SnPt2S4Se2 [P3m1], +3% uniaxial strain along [1-100] by r2SCAN+D3(BJ) -> E_strained − E_unstrained 8.232 meV/atom, σ_uniaxial (tensile > 0) 4.263 GPa
Sc3Pd2Au [P4/mmm] by HSE03 (remark: without LO-TO splitting) -> ω_max(Γ) 260 cm^-1